Simulation summary

α-cristobalite SiO2(101) at a hydroxyl coverage of 4.9 nm⁻² (one OH per silanol Si), reaction Zn-O-H* + SiH(NMe2)3 → Zn-O-SiH(NMe2)2* + HNMe2 (next cycle's ligand exchange; following O-H* + ZnMe2 → O-ZnMe* + CH4 and then O-ZnMe* + H2O → O-Zn(OH)* + CH4; the grafted Zn is bonded to one O and one OH of the surface), lateral cell size 1.63 nm²; RPBE//r2SCAN+rVV10 (remark: not checked against measurements; the by-product is still bonded; the reference surface relaxed to a lower form); ΔE_rxn from separated reactants to products still adsorbed on the surface 0.43 eV; desorption energy of the gas-phase product -1.00 eV
*CH3O → *CH3 + *O on the Al/Ru-terminated RuAl(110) facet; rev-vdW-DF2 (remark: not checked against measurements); ΔrE for separately adsorbed species -0.67 eV
the reaction AlH2F* → AlHF* + H* on Al-terminated D023-ZrAl3(110); rev-vdW-DF2 (remark: this method puts whole depositions too far uphill); ΔrE for separately adsorbed species 0.12 eV
the reaction CH3CH2I* → C2H5* + I* on Ru(0001) precovered with 9.8 CO per nm², 1.02 nm² cell; optB88-vdW//rev-vdW-DF2 (remark: not checked against measurements); ΔrE for separately adsorbed species -0.60 eV
the reaction Si2H6* → 2 SiH3* on Si-terminated NiSi2(111) precovered with 9.5 Cl per nm², 1.15 nm² cell; r2SCAN+rVV10//rev-vdW-DF2 (remark: not checked against measurements; the surface itself rearranges; the layer rearranges into a higher form than its reference, and a lower one may exist); ΔrE for separately adsorbed species 1.05 eV
CO2* → CO* + O* step on the (001) face of Al/Cu-terminated η2-CuAl, indexed with b < c < a; optB88-vdW//rev-vdW-DF2 (remark: not checked against measurements); ΔrE for separately adsorbed species 0.16 eV
amorphous Si52N56H16 (a model of Si-rich SiN:H at 13 at.% H concentration), reaction Si-N + HCl → Si-Cl + H-N of one molecule with one Si-N bond, at one 1.76 Å bond picked for a low product, with the attacked Si bonded to 1 H, 2 N and 1 Si, and the leaving N to 3 Si at angles of 119° and 125° to the bond; r2SCAN on r2SCAN+rVV10 geometries (remark: the same calculation in r2SCAN+rVV10 missed its lab check on reaction energies; the glass is a bond-switching model); reaction energy relative to the gas-phase molecule and the pristine glass (negative = exothermic) -0.65 eV
otherwise clean InAs(110), reaction In(CH3)2* → InCH3* + CH3* (decomposition of an adsorbed fragment; the group's CH3 moves to a surface In atom that is three or more bonds from its site, and its In atom bonds to a surface In atom that is bonded to its site) at two bonded surface atoms (In-CH3 and As-In(CH3)2), 1.57 nm² cell; rev-vdW-DF2//r2SCAN+rVV10 (remark: not checked against measurements); ΔE_rxn 0.30 eV; best-site reaction energy to the product, among the sites sampled 0.12 eV
Co(0001) at a terrace loading of 1.2 F/nm², etch step *CoF + *F → CoF2(g) (the Co is an adatom, and takes F from the terrace), A = 0.84 nm² per surface cell; rev-vdW-DF2//r2SCAN+rVV10 (remark: not checked against measurements; the initial surface has a lower form; the product is barely a minimum); reaction energy to the adsorbed products, before desorption 0.37 eV
monoclinic HfO2(001) bearing 7.6 bridging OH per nm² (hydroxylated), reaction O-H* + O-Si(SiCl3)Cl2* → (O)2Si(SiCl3)Cl* + HCl (later ligand exchange; following O-H* + Si2Cl6 → O-Si(SiCl3)Cl2* + HCl; the grafted Si is bonded to two O and one OH of the surface; SiCl3 = trichlorosilyl), lateral cell size 1.06 nm²; rev-vdW-DF2//r2SCAN+rVV10 (remark: not checked against measurements); reaction energy ΔE with the products at infinite separation 1.67 eV; ΔE (reaction, separated products, best site found) 0.71 eV
amorphous Hf2Si2O5N2, reaction Hf-O + HBr → Hf-Br + H-O of one molecule with one Hf-O bond, lowest found in a search over such bonds; PBE0-D3(BJ) on r2SCAN+rVV10 geometries (remark: the same calculation in r2SCAN+rVV10 missed its lab check on reaction energies; a learned potential made the glass; the search is unsure in glasses with a metal; the attacked bond doesn't fully break); reaction energy relative to the gas-phase molecule and the pristine glass (negative = exothermic) -1.32 eV
elementary step Co(CH3C(O)CC(CH3)O)(ads) → Co(ads) + CH3C(O)CC(CH3)O(ads) on the mixed Co/Si-terminated CoSi2(110) surface; r2SCAN+rVV10//rev-vdW-DF2 (remark: this method puts whole depositions too far uphill; the surface itself rearranges); ΔrE for separately adsorbed species -0.53 eV
HCO* → CH* + O* step on Ni-terminated δ-Ni2Si(100), indexed with b < a < c, at an Si precoverage of 15.3 nm⁻², lateral cell area: 1.05 nm²; RPBE//rev-vdW-DF2 (remark: not checked against measurements); ΔrE for separately adsorbed species -1.80 eV
otherwise clean GaSb(110), reaction Ga(CH3)2* → GaCH3* + CH3* (decomposition of an adsorbed fragment; the group's CH3 moves to a surface Ga atom that is three or more bonds from its site, and its Ga atom bonds to a surface Sb atom that is two bonds from its site) at two bonded surface atoms (Ga-CH3 and Sb-Ga(CH3)2), 1.58 nm² cell; rev-vdW-DF2//r2SCAN+rVV10 (remark: not checked against measurements); ΔE_rxn 0.51 eV; best-site reaction energy to the product, among the sites sampled 0.08 eV
amorphous SiOCN with 11 at.% H (Si40O40N18C10H14 model), reaction Si-N + H2S → Si-SH + H-N of one molecule with one Si-N bond, at one 1.74 Å bond picked for a low transition state, with the attacked Si bonded to 1 O, 1 N and 2 C, and the leaving N to 1 H and 2 Si at angles of 113° and 121° to the bond; r2SCAN+rVV10 (remark: this method missed its lab check on reaction energies; the glass is a bond-switching model; the attacked bond doesn't fully break); reaction energy relative to the gas-phase molecule and the pristine glass (negative = exothermic) 0.19 eV
β-Si3N4(0001) with 6.0 F and 6.0 NH per nm², etch step (*N)2(*NH)SiF + Cl(g) → (*N)2SiClF + *NH• (Cl• breaking the Si-N back bond (to *NH), from the Si side), 1.50 nm² cell; rev-vdW-DF2//r2SCAN+rVV10 (remark: not checked against measurements; other bonds change too; without the halogen atom's spin-orbit coupling); energy of reaction, separated reactants to product 3.26 eV
HCHO* → CH2* + O* on Rh(111) at a MeCp precoverage of 1.9 nm⁻², lateral cell area: 1.57 nm²; optB88-vdW//rev-vdW-DF2 (remark: not checked against measurements); ΔrE for separately adsorbed species -0.16 eV
the reaction SiH3CH3* → CH3* + SiH3* on Ru/Si-terminated CsCl-type RuSi(110) precovered with 2.1 tmm per nm², 0.97 nm² cell, tmm: trimethylenemethane; optB88-vdW//rev-vdW-DF2 (remark: not checked against measurements; it may split as it lands); ΔrE for separately adsorbed species 0.31 eV
Ti(0001) at a terrace loading of 0.8 Cl/nm², etch step *TiCl3 + *Cl → TiCl4(g) (the Ti is an adatom, and takes Cl from the terrace), A = 1.19 nm² per surface cell; r2SCAN+rVV10 (remark: not checked against measurements; r2SCAN+rVV10's magnetism here may be an artefact); ΔE_rxn (to separated products) 5.58 eV; energy change to the adsorbed product in its lowest-energy binding mode found 0.33 eV; product desorption energy from the most stable adsorption geometry found 5.25 eV
LiF(100), ligand transfer F* + B(NMe2)3 → NMe2* + BF(NMe2)2, which hands NMe2 to a top Li atom (originally bonded to 5 F), 1.18 nm² cell; HSE06-D3(BJ)//r2SCAN+rVV10 (remark: not checked against measurements; a surface atom is also pulled from its site; the product has a lower form); overall reaction energy, separated reactants to separated products 2.99 eV; product desorption energy 0.99 eV
reaction Al(CH3)* → Al* + CH3* on Al/Ni-terminated NiAl(110) precovered with 5.3 Al(CH3) per nm², lateral cell area: 0.94 nm²; r2SCAN+rVV10//rev-vdW-DF2 (remark: this method puts whole depositions too far uphill); ΔrE for separately adsorbed species 1.60 eV
reaction HCO* → CH* + O* on Si-terminated ZrSi2(021) (axes c < a < b); optB88-vdW//rev-vdW-DF2 (remark: not checked against measurements); ΔrE for separately adsorbed species -2.03 eV
reaction Hf(cyclo[CCHCHCHCH])CpCl2* → HfCpCl2* + cyclo[CCHCHCHCH]* on Si-terminated HfSi(210) (axes b < c < a); optB88-vdW//rev-vdW-DF2 (remark: this method puts whole depositions too far uphill; an adsorbate's ring lies on the surface, and has nearly left its metal); ΔrE for separately adsorbed species -0.76 eV
Si(111), with one H on each top Si atom, etch step (*Si)SiI3 + HI(g) → *SiH + SiI4(g) (HI breaking the last Si-Si back bond; once the site has reacted with 2 HI), 1.15 nm² cell; HSE06-D3(BJ)//r2SCAN+rVV10 with a ωB97M-V cluster correction (remark: not checked against measurements; may include the relief of strain in an etched pit; other bonds change too; the product probably lies well above its usual form); overall reaction energy (isolated reactants to isolated products) -0.26 eV